DFT results

Compound	Symmetry	Case	Functional	Remark	⁶⁹Ga A-tensor eigenvalue of least magnitude [MHz]	Intermediate-magnitude principal value of the ⁶⁹Ga hyperfine tensor [MHz]	⁶⁹Ga principal hyperfine coupling constant (largest in magnitude) [MHz]
wurtzite GaN	P63mc	Li on Ga's site next to Mn on Ga's site, charge -2, spin 2, about Cs symmetry, nucleus: Ga with 4 N at 1.91 to 1.95 Å, 3.22 Å from the atom with the most spin	HSE06 hybrid DFT	the isotropic part lacks core polarization	11.0	11.9	13.8
beta-gallium oxide	-	Al–Ca defect pair (Al_Ga–Ca_Ga), charge +1, spin 1, on the Ga site with 6 O at a mean 2.00 Å and the Ga site with 6 O at a mean 2.00 Å, about C1 symmetry, nucleus: Ga with 4 O at 1.80 to 1.90 Å, 1.9 Å from the atom with the most spin	HSE06 hybrid DFT	the isotropic part lacks core polarization	-35.9	-38.1	-39.5